formula & symmetry & system & functional & remark & result \\
\hline
Hf3O3N2 & Cmcm, orthorhombic & Sc on the Hf site (Sc_Hf) & r2SCAN, against HSE06's band edges & - & donor transition level below the conduction band minimum 3.96 eV; distance of the deepest charge transition level from the closer band edge 0.62 eV; acceptor ionization energy 0.62 eV \\
PrTlTe2 & R-3m, rhombohedral & - & HSE & 4f levels left out & theoretical band gap 1.0 eV \\
BiNd3O6 & Ia-3, cubic & (111) surface plane & r²SCAN & - & γ_surf 0.7 J m⁻² \\
In2HgCu2S5 & Cm, monoclinic & - & HSE & - & atomic volume 22 Å³ per atom \\
AuZr2Sb3 & P-4m2, tetragonal & - & RPA on RPBE's orbitals, for r2SCAN's lowest face & - & surface energy in the random phase approximation 0.94 J m⁻² \\
GeSi2S6 & C2/c, monoclinic & anion: S & r2SCANh & - & energy change on hydrolysis to give H2S -1.25 eV per H₂O \\
palladium acetate & P21/m, monoclinic & (001) surface plane & the study of adsorption in HSE06 (starting from r2SCAN+rVV10's structures) & - & HSE06 adsorption energy of CO -0.01 eV \\
Al2Sc & Cmmm, orthorhombic & - & r²SCAN & - & net magnetic moment μ 0.0 Bohr magnetons per atom \\